DFT results

Cu1 Ru1 Zn2 (110) surface in Fm3̄m, cubic, 4.2 Å slab / r2SCAN / WF 4.4 eV
TaPd in P4/mmm, (110) surface, 9.8 Å film / PBEsol / WF 4.4 eV
WCoPt in Imm2, (110) surface, 10.9 Å film / LDA / WF 5.4 eV
Ni3 Pd1 (010) surface in C2/m, monoclinic, 7.7 Å slab / LDA / WF 4.6 eV
C1 N1 Nb2 (112̄0) surface in P3m1, trigonal, 4.6 Å slab / PBEsol / WF 4.0 eV
AgAl in Fd-3m, (001) surface, 8.0 Å film / LDA / WF 4.6 eV
Ge1 Mg1 Y1 (001) surface in I4/mmm, tetragonal, 7.6 Å slab / WC / WF 2.9 eV
Ga3 Y1 Zn1 (100) surface in I4mm, tetragonal, 10.4 Å slab / HSE06 / WF 4.1 eV
Ca1 F6 In1 (001) surface in Fm3̄m, cubic, 12.9 Å slab / LDA (remark: doubtful) / WF 9.7 eV
B1 Y1 (100) surface in Cmcm, orthorhombic, 7.0 Å slab / r2SCAN / WF 3.8 eV
Cl1 Sc1 in R3̄m, rhombohedral, free-standing 2D crystal, 1 monolayer / HSE06+D3(BJ) / WF 4.3 eV
Al1 Cu1 V1, (001)-cut slab, thickness ~8 Å, Mn replacing the outermost Cu atoms / optB86b-vdW / WF 4.0 eV
W6Ni7 in R-3m, (10-11) surface, 4.0 Å film / vdW-DF3-opt1 / WF 4.8 eV
Al5 Cu4 Rh1 (101) surface in P4/m, tetragonal, 10.9 Å slab / r2SCAN / WF 4.4 eV
Ag4 Sn1 (110) surface in I4/m, tetragonal, 9.2 Å slab / r2SCAN / WF 3.9 eV
tetragonal CsO₂ (001) surface, 17.9 Å slab / r2SCAN+D3(BJ) / WF 4.3 eV
LaPtInGa2 in P4/nmm, (100) surface, 8.8 Å film / r2SCAN / WF 4.0 eV
Ba2 Pd1 Sr3 (100) surface in Immm, orthorhombic, 8.8 Å slab / PBEsol / WF 2.5 eV
Au1 Pt1 W1 (101) surface in P4/nmm, tetragonal, 8.1 Å slab / optB88-vdW / WF 5.4 eV
Co1 Ir2 Zn1 (110) surface in P4mm, tetragonal, 5.7 Å slab / BEEF-vdW / WF 5.2 eV
Ru1 Si1 Ti1 (010) surface in Pnma, orthorhombic, 3.9 Å slab / HSE06 / WF 4.4 eV
Ba3Ga2Ge2 in Immm, (010) surface, 12.4 Å film / r2SCAN+SOC / WF 3.2 eV
TaMo3Se8 in Pm, sheet, 2 layers / LDA / WF 5.4 eV
Cr1 Ni5 Zn4 (110) surface in P4/mmm, tetragonal, 3.6 Å slab / PBEsol / WF 4.6 eV
Rh1 V1 (100) surface in Cmmm, orthorhombic, 8.6 Å slab / BEEF-vdW / WF 4.7 eV
Cu6 Ta1 Ti2 (112̄0) surface in P6/mmm, hexagonal, 10.9 Å slab / r2SCAN+SOC / WF 4.9 eV
P1 Se2 Ti2 in R3̄m, rhombohedral, free-standing 2D crystal, 2-layer stack / HSE06+D3(BJ) / WF 5.4 eV
Cu1 Te1 Y2, (010)-cut slab, ~11 Å thick, indexed on the ordered crystal's axes, outermost Te replaced by S / PBEsol+SOC / WF 3.0 eV
Ag1 Al3 (100) surface in P4/nmm, tetragonal, 10.1 Å slab / r2SCAN / WF 4.2 eV
Mg1 Pt2 Ta1, (110)-cut slab, thickness ~12 Å, Zn replacing the outermost Mg atoms / r2SCAN / WF 4.7 eV
As2 Ba1 Sc2 (101) surface in I4/mmm, tetragonal, 4.2 Å slab / r2SCAN / WF 3.0 eV
In2 Se1, (001)-cut slab, thickness ~9 Å, Tl replacing the outermost In atoms / HSE06 / WF 3.1 eV